Crystal  System  Functional  Remark  Result
Cd(0001)/TiAl-terminated Ti₃AlN(001) stack  -  r2SCAN+rVV10  -  work of separation W_sep 1.67 J m-2; adhesion energy Wad (capped at twice the metal's surface energy) 0.92 J m-2; contact angle 0 deg; equilibrium interfacial distance d0 2.46 Å
H as an interstitial at the interface of NiSi(010) on Si(001)  1.69×10¹⁴ per cm²  HSE  another sort of site lies lower; this method puts another site lower; an idealized interface; the same calculation in r2SCAN failed its lab check  E_rel of an interstitial in bulk Si vs. the main interface site 1.29 eV; interfacial interstitial energy relative to the main interface site -0.06 eV; ΔE vs. main interface site (Si site, NiSi atomic layer 1) -0.40 eV; interstitial site energy in the bulk-like region of NiSi, referenced to the main interfacial site 0.54 eV
Cu₃Ir on top of amorphous SiO₂  -  r2SCAN with HSE06 band edges  a learned potential made the glass; doubtful  Schottky barrier Φp 5.113 eV
MoSeTe on PdSe2  -  HSE06 with r2SCAN's spin-orbit shift  -  computed energy gap of PdSe₂ 2.252 eV; computed energy gap of MoSeTe 1.592 eV